Calculated properties

We ran a mean-field microkinetic model on rev-vdW-DF2 (worse than guessing on published processes) on thermal ALD of Cu on Cu(111) from Cu(hfac)2, then O2, then NH3 (doses: 10 Pa for 2 s then 100 Pa for 10 s then 100 Pa for 10 s, with 5 s purges, hfac: hexafluoroacetylacetonate) (remark: this model missed its lab check; the precursor already loosens a ligand as it lands; the model has no sink for the precursor's carbon, so any that stays limits growth; saturation is unsure, as dense layers rebuild the surface; no growth of Cu, with solid C favoured; that may be false, as this functional puts deposition too far uphill; not yet steady) and found that its net Cu growth per cycle (200 °C) is 0.017 atoms/nm².